{"formula": "P21/c monoclinic phase of Hf0.5Zr0.5O2 with Sc dopants on 3.12% of cation sites and P co-dopants on 3.12%", "case": "0 GPa, Hf15Zr15ScPO64 quasirandom supercell, single configuration", "xc": "r2SCAN+rVV10", "monoclinic cell angle [degrees]": 98.8, "volume per cation site [Å3]": 34.77}
{"formula": "vacancy of O at the head-to-tail 90° domain wall on (101) in tetragonal PbTiO3", "case": "charge state +2, defect at fractional coordinates (0, 0.5, 0.5) of the nonpolar parent cell, one defect per 89 Å² of domain wall", "xc": "PBEsol on r2SCAN+rVV10 geometries", "remark": "not checked against measurements; the periodic cell distorts the wall's potential step; uncorrected for its images' field, which can attract the wall", "defect–domain-wall binding energy (positive = attractive) [eV]": 0.051, "magnitude of ΔE between the domains on either side of the wall [eV]": 0.260}
{"formula": "anatase-phase TiO2", "case": "(001)-oriented film under 0% biaxial strain, space group I41/amd, axes of the ideal anatase cell with a ≤ b", "xc": "DFT-LDA", "remark": "the same calculation in PBEsol on the r2SCAN+rVV10 structure missed its lab check", "ion-clamped dielectric constant in the a direction": 6.90, "bb component of the electronic dielectric tensor": 6.90, "cc component of the high-frequency dielectric tensor ε∞": 6.28}
{"formula": "α-Al2O3", "case": "C_Al–F_O center, most stable geometry for each charge state", "xc": "HSE", "remark": "the supercell may bias an open shell's anisotropy; a charge isn't stable at this strain; not checked against measurements", "(+1/0) charge transition level above the VBM at +2% biaxial strain in the (001) plane [eV]": 4.400}
{"formula": "gaseous bis(tert-butylimido)bis(dimethylamido)tungsten (W(NtBu)2(NMe2)2)", "case": "N atom (bonded to 2 C and W; one of 2 alike), free molecule", "xc": "r2SCAN on r2SCAN+rVV10 geometries", "initial-state Bader charge of N (no core hole) [e]": -1.27, "final-state Bader charge of N, including the core-hole charge [e]": -1.18}
{"formula": "tin interstitial in amorphous SiO2", "case": "charge q = +1, average of all cells", "xc": "r2SCAN+rVV10 on r2SCAN geometries", "remark": "the same calculation in r2SCAN missed its lab check; a learned potential made the glass", "migration energy barrier to a distance of 10 Å, referenced to the lowest site [eV]": 0.80}
{"formula": "Cu", "sg": "Fm-3m", "case": "brittle cleavage along a (111) sheet of Ru solutes occupying Cu lattice sites, ruthenium sheet concentration 4.52/nm², equivalent to 1 in every 4 primitive planar cells, neutral supercell, split at an interlayer distance of 2.06 Å", "xc": "RPBE on rescaled r2SCAN geometries", "remark": "the same calculation in r2SCAN missed its lab check", "relaxed ΔW_sep per Ru atom (bulk-to-surface E_seg, negative if embrittling) [eV]": 0.42, "relative change in relaxed work of separation with respect to the pure crystal [%]": 12.8}
{"formula": "Si-terminated hexagonal MoSi2(10-11) with adsorbed SiCl3", "xc": "rev-vdW-DF2", "d_min(Si_ads-Si_surf) [Å]": 2.39, "longest intra-adsorbate Cl-Si bond length [Å]": 2.08}
{"formula": "B3-type GaN with Gd at 4.17% cation-site occupancy", "case": "0 GPa, Ga46Gd2N48 quasirandom supercell, single configuration", "xc": "HSE06 on r2SCAN+rVV10 geometries", "remark": "not checked against measurements; 4f levels left out", "valence-band-edge shift from the wurtzite phase, referenced to the anions [eV]": 0.00, "E_CBM − E_CBM(wurtzite), aligned at the anions [eV]": -0.17}
{"formula": "2-atom Ru cluster on bare β-Mo2N(001)", "case": "lowest in energy among the heaped or upright isomers", "xc": "GGA-PBEsol", "shortest Ru-Ru distance in the cluster [Å]": 2.16, "d_min(Mo_surf) [Å]": 2.55, "Bader charge transfer from the cluster to the support (positive when the cluster loses electrons) [e]": -0.50, "sum of the Hirshfeld spin moments of the cluster atoms [μ_B]": 2.3, "cluster/support interaction energy with the isolated cluster kept at its adsorbed geometry (positive for attraction) [eV]": 5.33}
{"formula": "monoclinic (P21/c) HfO2 with V on 12.5% of the cation sites and compensating vacancies on 3.12% of the cation sites", "case": "stress-free, one quasi-random Hf27V4O64 cell", "xc": "r²SCAN", "direction-averaged clamped-strain static permittivity": 20.0, "lowest principal static dielectric constant at constant strain": 16.5, "intermediate principal clamped static permittivity ε^S": 20.7, "highest principal component of the static clamped-strain permittivity": 22.7}
{"formula": "zinc-blende Ge0.5Si0.5", "case": "In_Ge, ordered approximant, net defect charge -1 e, 1×10²⁶ defects/m³, e-ph scattering omitted", "xc": "r2SCAN + T-matrix and Boltzmann transport", "remark": "this method missed its lab check on dopants that give free carriers; the real, disordered material conducts heat much less well", "average inverse relaxation time for phonon-defect scattering at 0.5 THz (force-constant change ΔK only) [ns⁻¹]": 0.0037, "average inverse relaxation time for phonon-defect scattering at 1 THz (force-constant change ΔK only) [ns⁻¹]": 0.059, "average inverse relaxation time for phonon-defect scattering at 1.5 THz (force-constant change ΔK only) [ns⁻¹]": 0.34, "average inverse relaxation time for phonon-defect scattering at 2 THz (force-constant change ΔK only) [ns⁻¹]": 2.0, "average inverse relaxation time for phonon-defect scattering at 3 THz (force-constant change ΔK only) [ns⁻¹]": 53, "average inverse relaxation time for phonon-defect scattering at 4 THz (force-constant change ΔK only) [ns⁻¹]": 31}
{"formula": "baddeleyite (ZrO2)", "case": "V_O, charge -1, spin 1/2, on the O site with 4 Zr at a mean 2.21 Å, about C1 symmetry, nucleus: O with 3 Zr at 2.02 to 2.11 Å, 2.1 Å from the atom with the most spin", "xc": "HSE", "¹⁷O principal hyperfine coupling constant (smallest in magnitude) [MHz]": 1.22, "principal component of A(¹⁷O) with the second-largest magnitude [MHz]": 1.51, "¹⁷O A-tensor eigenvalue of largest magnitude [MHz]": -5.79, "core-polarization contribution to the ¹⁷O isotropic hyperfine coupling constant [MHz]": 1.31}
{"formula": "a-SiO2 with Si-CH3 species at an areal density of 4.1 nm⁻²", "case": "etch step (*O)3Si(CH3) + HF(g) → (*O)2SiF(CH3) + *OH (HF breaking the Si-O back bond), four-coordinate Si site, Si-O = 1.61/1.64/1.66 Å and Si-C = 1.84 Å in the initial state, 1.66 Å bond dissociates, 1.45 nm² periodic cell", "xc": "HSE06-D3(BJ)//r2SCAN+rVV10", "remark": "one patch of a glass that a learned potential made; one site of one small amorphous model", "theoretical energy gap Eg of the thin slab with its surface states prior to the reaction [eV]": 6.96, "vacuum-aligned HOMO level of the starting slab [eV]": -7.94, "energy of the lowest unoccupied state of the initial slab, referenced to vacuum [eV]": -0.98, "theoretical HOMO–LUMO gap of the thin slab at the transition state, including surface states [eV]": 6.91}
{"formula": "reaction Al(CH3CH(CH2)CH3)(N(CH3)2)* → Al(N(CH3)2)* + CH3CH(CH2)CH3* on Al-terminated Al3Ti(110)", "xc": "optB88-vdW//rev-vdW-DF2", "remark": "the same calculation in rev-vdW-DF2 missed its lab check; the top lies below the separated reactants or products", "intrinsic activation energy of the surface step, from the adsorbed reactant [eV]": 0.90}
{"formula": "Ag atom occupying an Ti site in amorphous TiSi", "case": "averaged over sites", "xc": "RPBE on r2SCAN geometries", "remark": "not checked against measurements; a learned potential made the glass", "site-substitution energy against elemental bulk Ag and Ti [eV]": 1.75}
{"formula": "intermediate in the aqueous oxidation of the Si-Si bond of SiH2(OH)-SiH2BH3⁻ (a cluster model of boron-doped silicon) by H2O2", "case": "3 further explicit waters, etchant at 1 mol/L, multistep oxidation; at this point: adduct", "xc": "ωB97M-V/SMD//B3LYP-D4", "WBI of the Si–Si bond to the leaving group": 0.91, "central Si atomic charge (IAO) [e]": 0.87, "IAO charge on the leaving Si [e]": 0.29}
{"formula": "gas-phase reaction e + OsO2F → OsO2 + F⁺ + 2e", "xc": "PBE0-D3(BJ)//ωB97X-D3(BJ)", "remark": "not checked against measurements", "Eth (thermochemical, 0 K) [eV]": 22.38}
{"formula": "aqueous cleavage of the Al-O bond of [Al(OH)(H2O)4-OH2]²⁺ by water", "case": "3 extra explicit H2O, pure water, water-exchange reaction", "xc": "ωB97M-V/C-PCM//B3LYP-D4", "remark": "this method missed its lab check; continuum solvation is poor at so high a charge", "Gibbs free energy of association of the separated reactants into the reactant complex at 25 °C [kJ mol⁻¹]": -28.6, "ΔG‡ (Al–O cleavage, 25 °C, vs. separated reactants) [kJ mol⁻¹]": 0.9, "ΔG(separated reactants → product complex) at 25 °C [kJ mol⁻¹]": -35.3}
{"formula": "[MoO(HO2)(O2)2(H2O)]- in aqueous media", "case": "roughly pentagonal bipyramidal, singlet, ligand bound by 5 O, protonated at O; ligand, in any protonation state: peroxide", "xc": "ωB97M-V/SMD//B3LYP-D4 with 12 explicit outer waters", "total intrinsic atomic orbital (IAO) charge on the outer waters [e]": -0.14}
{"formula": "amorphous In-Ga-Zn oxide (In:Ga:Zn = 1:3:2)", "case": "O atom (bonded to 2 Ga and 1 Zn; 2.86 Å from the defect) at interstitial H (charge -1; as a hydroxyl; nearest metals Ga at 2.3 Å, Zn at 2.5 Å, Ga at 2.8 Å, Zn at 2.8 Å and Ga at 2.9 Å)", "xc": "r²SCAN", "remark": "not checked against measurements; a learned potential made the glass; metals trap two of the electrons, and in HSE06 such forms are almost never as stable as charge +1; without the cell's charged background, about 0.2 eV higher per unit of positive charge; with the core hole its sign may differ", "O 1s binding energy shift without final-state effects, relative to the O average in the defect-free film [eV]": 0.14, "initial-state O 1s core-level shift (CLS) from the same atom's binding energy in the pristine structure [eV]": 0.30}
{"formula": "hydroxylated monoclinic HfO2(-111), with 2.3 terminal OH and 2.3 bridging OH per nm²", "case": "adsorbed product of the step OH* + CF3COOH → O2CCF3* + H2O, coverage 0.76 per nm²", "xc": "r2SCAN on r2SCAN+rVV10 geometries", "remark": "the product may have lower forms", "vacuum level (VL) shift due to the adsorbate, referenced to the adsorbate-free surface [eV]": 0.26}
{"formula": "Ta", "sg": "Im-3m", "case": "(112)[-1-11] shear at a constant hydrostatic pressure of 8 GPa, other stress components relaxed, stress and strain relative to the hydrostatic state", "xc": "RPBE", "remark": "not checked against measurements; in r2SCAN an instability sets in before the peak", "ideal shear strength τ_max (first peak of true stress vs. strain) [GPa]": 6.86, "γ_eng at τ_peak [%]": 19.4}
{"formula": "bare Rh(111) surface", "case": "surface Rh atom (bonded to 9 Rh, and to N and Zr of the adsorbate; 0.2 Å above the adsorbate-free surface's top heavy atom; one of 3 alike) beside intact adsorbed Zr(NMe2)4, 1.01 nm⁻² coverage", "xc": "r2SCAN ΔSCF on r2SCAN+rVV10 geometries", "remark": "its lab check passed, but had no case like this", "rhodium 3d5/2 electron binding energy below the Fermi level after calibration against a single experimental peak [eV]": 307.18, "Rh 3d5/2 chemical shift referenced to the substrate's own Rh 3d5/2 line [eV]": -0.04, "Rh 3d5/2 CLS in the initial-state approximation, relative to the substrate peak [eV]": -0.24, "ΔBE_final(Rh 3d5/2) vs. substrate peak [eV]": 0.20}